Computed values

## TaN/HfO₂ (1.8 nm)/SiO₂ (0.7 nm) gate stack with 1 Al and 1 Sc in the cap plane, 3 vacancies in the oxygen plane and 4 vacancies in the contact plane
LDA results
threshold voltage: 0.457 V
log10 of the gate leakage: -4.69 A/cm²
effective work function: 4.66 eV
work of separation: 6.82 J/m²

## TiC/1.8 nm HfO₂/0.7 nm SiO₂ (O-plane vacancies: 3, contact-plane vacancies: 4, 2nd plane: 3 N + 1 O)
r2SCAN results
threshold voltage: -0.382 V
log10 of the gate leakage: -1.03 A/cm²
channel charge: 17.8 10¹²/cm²
effective work function: 3.82 eV

## TiN-gated stack of 1.9-nm-thick HfO₂ on 0.7-nm-thick SiO₂ whose oxygen layer contains 3 N and whose contact plane contains 2 Al and 2 Ga
r2SCAN results
threshold voltage: 0.382 V
channel charge: 4.58 10¹²/cm²
effective work function: 4.59 eV

## ZrN metal gate on 1.8 nm of HfO₂ over 0.7 nm of SiO₂ with 1 zirconium, 2 nitrogen, 4 hafnium and 2 carbon atoms in the capping, oxygen, contact and second planes respectively
LDA results
threshold voltage: -0.00689 V
effective work function: 4.20 eV
work of separation: 6.52 J/m²